Compound	Case	Theory	Remark	Result
CH3CHOH on the cymene-covered Ru(0001) surface (0.6 cymene nm⁻²)	1.59 nm² cell, cymene: p-cymene	rev-vdW-DF2	-	shortest bond from adsorbate C to surface Ru 2.14 Å; shortest bond from adsorbate O to surface Ru 2.25 Å; longest C-H bond length within the adsorbate 1.11 Å; C-C bond length within the adsorbate 1.51 Å; C-O bond length within the adsorbate 1.49 Å; O-H bond length within the adsorbate 0.99 Å
atom of carbon bound to the aluminum-terminated (100) face of RuAl already covered with 11.2 CO units per square nanometer	1.07 nm² surface supercell	rev-vdW-DF2	an adsorbed state may be short-lived	shortest bond from adsorbate C to surface Ru 1.92 Å; shortest bond from adsorbate C to surface Al 1.94 Å